According to LDA, Ti5VRh6 [Immm] has a density ρ of 9.07 g/cc, an E_hull (compound itself excluded from the hull) of 6 meV/atom and a density of states at the Fermi energy of 0.57 per eV per atom. At the r2SCANh level, In31RhTe16S32 [Cm] shows a net magnetization of 0.00 Bohr magnetons per atom. At the r2SCAN+U level, olivine-type CaMnGeO4 shows an incompressibility of 104 GPa. At the r²SCAN level, Cu4Ge [I4/m] shows an incompressibility of 148 GPa.